Simulation summary

r2SCAN+rVV10 gives S3 Sr1 V1 (P6<sub>3</sub>/mmc) (at the lattice parameters of BaVS<sub>3</sub>) a net moment of 0.2 μB/atom.

LDA gives Au1 Fe1 (R-3m) a net moment of 1.4 μB/atom.

HSE gives a 2D sheet of Br8 Fe1 Zn3 a net moment of 0.3 μB/atom.

GGA-PBE gives Mn1 O4 V1 (P2<sub>1</sub>/c) (ε<sub>biax</sub> = +0.8% in the (010) plane) a net moment of 0.7 μB/atom.

r²SCAN gives Ag2 Fe3 Na4 O6 (C2/c) a net moment of 0.0 μB/atom.

r²SCAN predicts that Bi4 F6 Fe3 O6 (I-43m) has a net moment of 0.2 μB/atom.

vdW-DF-cx predicts that As1 Cl1 Mn2 (P4mm) (remark: doubtful: it relaxed to a cell whose proportions differ from the given one's by over 8%) has a net moment of 0.0 μB/atom.

revTPSS gives Co2 In1 Ni1 (Cmmm) (at the lattice parameters of Co<sub>2</sub>PdNi) a net moment of 0.8 μB/atom.

LDA gives Co1 Ge1 Pd1 (P4/nmm) a net moment of 0.1 μB/atom.

LDA predicts that spinel cobaltosic oxide (remark: not the ground state) has a net moment of 0.4 μB/atom.

GGA-PBE predicts that B2 HfCo (Pm-3m) (4 GPa) (remark: not the ground state; doubtful) has a net moment of 0.4 μB/atom.

PBE+U gives Zn2Cr3CoO8 (C2/m) a net moment of 0.2 μB/atom.

GGA-PBE predicts that Co6 Cr1 Fe1 Si8 (R3) has a net moment of 0.2 μB/atom.

r²SCAN predicts that Cs2RbMn3F9 (P63/mmc) has a net moment of 0.0 μB/atom.

GGA-PBE gives Ba1 Bi1 Fe1 O6 Pb1 (F-43m) (ferromagnetic configuration) a net moment of 0.3 μB/atom.

When unstrained Ir1 Mn1 Sb1 (C1_b half-Heusler, F-43m) is measured, the saturation moment per atom is 1.27 μB. GGA-PBEsol predicts that Ir1 Mn1 Sb1 (F-43m) (at the lattice parameters of NiMnSb) has a net moment of 1.0 μB/atom.